Computed values

DFT-HSE06 gives GdTlSe2 (R-3m) a calculated widest gap near the Fermi level of 1.629 eV, a calculated gap between filled and empty levels of 1.629 eV and a largest spin moment on one atom of 7.039 μB.
DFT-r2SCAN gives the (100) surface plane of Ga2BaGe2 (Cmcm, orthorhombic) (8.8 Å slab) a surface energy of 0.70 J/m2.
DFT (LDA) predicts that the (100) surface of Mg2ScZn (I4/mmm) (9.0 Å film) has a density of states within about 0.2 eV of the Fermi level of 0.666 states/eV per atom.
r2SCAN+rVV10 predicts that a two-dimensional (2D) nanosheet of PtSSe (R-3m, rhombohedral) (layer number N = 1) (remark: doubtful) has an ionization potential of 5.92 eV.
DFT-PBEsol gives the (010) surface of YNbIr2Sb2 (Pmn21) (9.0 Å film) a surface energy of 1.44 J/m2.
HLE16 gives HfZr2TiS8 (Cm) a calculated widest gap near the Fermi level of 0.640 eV and a calculated gap between filled and empty levels of 0.640 eV.
PET-OMat-S (machine-learned potential) gives GaAl5P4As2 (P3m1) a shear modulus (Hill average) of 44.41 GPa, a Young's modulus (Hill average) of 111.4 GPa, an elastic constant C11 of 143.0 GPa, an elastic constant C12 of 46.45 GPa, an elastic constant C13 of 37.14 GPa and an elastic constant C33 of 152.3 GPa.
DFT-r2SCAN predicts that P_C (next to 6 V) in VNbC (P3m1, trigonal) (1 out of 12) has a substitution energy of 0.89 eV.
DFT-r2SCAN predicts that Hf_Zr in PtZr2Si2 (C2/m, monoclinic) (1 out of 14) has a substitution energy of 0.27 eV.
DFT-r2SCAN gives the (010) surface of Ti2GaSi3 (Amm2) (5.3 Å film) a density of states within about 0.2 eV of the Fermi level of 0.875 states/eV per atom.
DFT-r2SCAN predicts that the (010) surface of TaV2N (C2/m) (4.4 Å film) has a surface energy of 2.43 J/m2.
mBEEF predicts that Au_Zn in ZnSnMg2O4 (Pmm2, orthorhombic) (1 out of 4) has a calculated widest gap near the Fermi level of 0.782 eV and a calculated gap between filled and empty levels of 0.020 eV.
vdW-DF predicts that Sb_Te (site 3 of 4) in ZnCd2SeTe2 (P3m1, trigonal) (1 out of 16) (remark: doubtful: the moment doesn't fit the electron count, so bands are partly filled on this k-mesh) has a calculated gap between filled and empty levels of 0.000 eV.
DFT-r2SCAN predicts that Cu_Cd (site 1 of 2) in Cd3BeTe4 (I-42m, tetragonal) (1 out of 15) (remark: doubtful: the moment doesn't fit the electron count, so bands are partly filled on this k-mesh) has a net spin moment of the cell of 0.740 μB and a largest spin moment on one atom of 0.167 μB.
DFT-r2SCAN gives Ag8SbAsP (C2, monoclinic) a mean distance from P to its 8 nearest neighbours of 2.640 Å and a mean distance from As to its 8 nearest neighbours of 2.708 Å.
r2SCAN+D3(BJ)-ATM predicts that As_O in Al2ScCNO (R-3m, rhombohedral) (1 out of 8) has a substitution energy of 8.43 eV.